First-principles data

compound & case & theory & remark & result \\
\hline
reactant complex of the gas-phase oxidative addition Rh(acac) + H2S → RhH(acac)(SH) & triplet; acac: acetylacetonate & PW6B95-D3(BJ)//ωB97X-D3(BJ) & not checked against measurements; a ground state's spin is unsure & 298 K enthalpy referenced to the isolated reactants -99.2 kJ mol⁻¹ \\
the reaction CH3NC(CH3)O* → CH3CNCH3* + O* on Cu(111) & - & rev-vdW-DF2 & not checked against measurements & surface reaction energy ΔE, each adsorbate in its own cell 1.27 eV \\